First-principles data

Task: estimate the PET-OMat-S (machine-learned potential) result for $\mathrm{B_{Si}}$ (site 3 of 6) in trigonal GeSi$_{3}$ (P3m1) (substituted fraction x = 1/24).
Answer: ΔE$_{sub}$ 0.72 eV

Task: estimate the HSE06 hybrid DFT result for $\mathrm{Na_{Mg}}$ in triclinic Al$_{2}$As$_{4}$Ba$_{2}$Mg (P$\bar{1}$) (substituted fraction x = 1/4) (remark: doubtful: it includes the strain energy of another functional's geometry).
Answer: ΔE$_{sub}$ 0.97 eV

Q: What does BEEF-vdW give for $\mathrm{Zn_{Al}}$ in rhombohedral AlMo$_{3}$Nb$_{3}$Pt (R3) (substituted fraction x = 1/4) (remark: doubtful: it includes the strain energy of another functional's geometry)?
A: The ΔE$_{sub}$ is 0.98 eV.

Q: What does SOGGA give for $\mathrm{Co_{Ag}}$ in rhombohedral AgNiTe$_{2}$ (R$\bar{3}$m) (substituted fraction x = 1/7)?
A: The ΔE$_{sub}$ is 0.65 eV.

Q: What does r2SCAN meta-GGA give for Co substituting for Rh (next to 3 Ir and 9 Rh) in IrRh4 (R-3m) (1 in 28)?
A: The ΔE$_{sub}$ is 0.19 eV.

Q: What does r2SCAN+rVV10 give for $\mathrm{Au_{Mn}}$ in Cu3Au-type MnNi$_{3}$ (substituted fraction x = 1/8)?
A: The ΔE$_{sub}$ is 1.78 eV.

Task: estimate the HSE06 hybrid DFT result for $\mathrm{Bi_{Sb}}$ (next to 4 Ga) in trigonal AlGa$_{2}$Sb$_{3}$ (P31m) (substituted fraction x = 1/18) (remark: doubtful: it includes the strain energy of another functional's geometry).
Answer: ΔE$_{sub}$ 0.46 eV

Q: What does HSE06 hybrid DFT give for $\mathrm{F_{O}}$ (next to 1 Cu and 2 W) in monoclinic CuGaO$_{8}$W$_{2}$ (C2/c) (substituted fraction x = 1/32) (remark: doubtful: it includes the strain energy of another functional's geometry)?
A: The ΔE$_{sub}$ is 0.23 eV.

Q: What does MS1 give for $\mathrm{Br_{S}}$ (site 6 of 10) in trigonal S$_{10}$Sn$_{2}$Ti$_{2}$Zr (P3m1) (substituted fraction x = 1/30) (remark: doubtful: it includes the strain energy of another functional's geometry)?
A: The ΔE$_{sub}$ is 0.47 eV.

Task: estimate the rev-vdW-DF2 result for $\mathrm{Ge_{Mg}}$ in pyrite-type magnesium dioxide (substituted fraction x = 1/16) (remark: doubtful: it includes the strain energy of another functional's geometry).
Answer: ΔE$_{sub}$ 4.79 eV

Q: What does r2SCAN meta-GGA give for $\mathrm{Ta_{V}}$ in tetragonal BrCl$_{5}$Rb$_{2}$V (I4mm) (substituted fraction x = 1/4) (remark: doubtful: the run may have ended in a false, metastable or unconverged electronic or spin state)?
A: The ΔE$_{sub}$ is -2.23 eV.

Q: What does BEEF-vdW give for Pb substituting for Bi in Ba2Bi (I4/mmm) (1 in 10) (remark: doubtful: it includes the strain energy of another functional's geometry)?
A: The ΔE$_{sub}$ is 0.94 eV.